Simulation summary

## In5TlSe7 (P21/m), temperature: 300, doping: 20
r2SCAN's bands with HSE06's correction to the gap (with spin-orbit coupling) results
theoretical CBM − VBM energy difference with spin-orbit interaction (negative for overlap): 0.76 eV

## hexagonal antiperovskite Ba3SbN, temperature: 300, doping: 20
r2SCAN's bands with HSE06's correction to the gap (with spin-orbit coupling) results
theoretical CBM − VBM energy difference with spin-orbit interaction (negative for overlap): 1.38 eV

## SnAg2Se3 (Cc), temperature: 300, doping: 19
r2SCAN's bands with HSE06's correction to the gap (with spin-orbit coupling) results
theoretical CBM − VBM energy difference with spin-orbit interaction (negative for overlap): 1.19 eV

## chalcopyrite BeSnAs2 (I-42d), temperature: 300, doping: 20
r2SCAN's bands with HSE06's correction to the gap (with spin-orbit coupling) results
theoretical CBM − VBM energy difference with spin-orbit interaction (negative for overlap): 1.23 eV

## Ga2Sr3As4 (C2/c), temperature: 300, doping: 20
r2SCAN's bands with HSE06's correction to the gap (with spin-orbit coupling) results
theoretical CBM − VBM energy difference with spin-orbit interaction (negative for overlap): 1.33 eV